DFT results

Calculations on an ultrathin sheet of Sb2Te3 with r2SCAN meta-GGA yield an electron affinity (EA) of 4.23 eV.
With DFT (PBEsol), we obtain for an ultrathin sheet of MoWO6 (remark: doubtful) an electron affinity (EA) of 8.70 eV.